First-principles data

compound; symmetry; method; result
CdAu2O4; I41/a, #88; DFT (r2SCAN); "ρ_calc 10.64 g/cm³; formation energy ΔE_cp relative to the most competing phases -125 meV per atom; cohesive energy (E_coh) 3.34 eV per atom"
Th2RuN2; I4/mmm, #139; DFT-PBEsol; "ρ_calc 12.18 g/cm³; density of states at the Fermi level 0.28 per eV per atom"
LiPt2Zn; P-6m2, #187; DFT (r2SCAN); "ρ_calc 13.53 g/cm³; formation energy ΔE_cp relative to the most competing phases 144 meV per atom; cohesive energy (E_coh) 4.10 eV per atom; density of states at the Fermi level 0.46 per eV per atom"